Simulation summary

When cadmium on the indium site (CdIn) (site 3 of 3) in trigonal ordered In$_{0.5}$Ga$_{0.5}$P [No. 156] (1-in-9 replacement) is calculated with LDA (remark: doubtful), the net spin moment of the cell is 0.000 μB and the largest spin moment on one atom is 0.000 μB.
We ran LDA on an ultrathin sheet of rhombohedral BiSbSeTe$_{2}$ [No. 160] (number of layers: 3) (remark: doubtful) and found that its electron affinity is 4.83 eV.
We ran SCAN on the (11-20) surface of rhombohedral ordered AlP$_{0.5}$Sb$_{0.5}$ [No. 160] (8.2 Å thick layer) (remark: doubtful: it includes the strain energy of another functional's geometry) and found that its surface energy is 0.68 J/m2.
When hexagonal FeHfGe [No. 189] is calculated with PBE (remark: doubtful: it includes the strain energy of another functional's geometry), the energy of formation is -0.52 eV/atom.
When a neutral Ti vacancy (site 1 of 2) in Ti3CN2 [Immm] (30-atom cell, from the pure elements) is calculated with PBEsol, the defect formation energy is 5.20 eV.
When the (11-20) surface of trigonal ordered InP$_{0.5}$As$_{0.5}$ [No. 156] (4.2 Å thick layer) is calculated with PBE, the electron affinity is 3.41 eV.
We ran revPBE on the (11-20) surface of rhombohedral AgAu [No. 166] (8.8 Å thick layer) and found that its calculated band gap is 0.00 eV.
We ran LDA on the (001) surface of orthorhombic Ni$_{3}$Co$_{2}$ [No. 71] (6.1 Å thick layer) and found that its density of states within about 0.2 eV of the Fermi level is 1.255 states/eV per atom, its spin polarisation near the Fermi level is -75.29 % and its largest spin moment on one atom is 1.844 μB.
When the (110) surface of tetragonal AgPtMg$_{2}$ [No. 123] (6.6 Å thick layer) is calculated with PBEsol, the surface energy is 1.17 J/m2.
We ran r2SCAN on the (110) surface of tetragonal Cu$_{2}$ZrSc [No. 123] (9.0 Å thick layer) (remark: doubtful: it includes the strain energy of another functional's geometry) and found that its surface energy is 1.45 J/m2.
We ran AM05 on rhombohedral ordered ZnS$_{0.2}$Se$_{0.4}$Te$_{0.4}$ [No. 160] (remark: doubtful: it includes the strain energy of another functional's geometry) and found that its energy of formation is -0.44 eV/atom.
Measurements on undoped TiZnO3 (R-3) find a band gap of 3.1 eV. When the neutral zinc vacancy (VZn) in ilmenite-type TiZnO$_{3}$ [No. 148] (40-atom supercell) is calculated with HSEsol, the calculated widest gap near the Fermi level is 4.136 eV, the calculated gap between filled and empty levels is 0.000 eV, the net spin moment of the cell is 2 μB and the largest spin moment on one atom is 0.261 μB.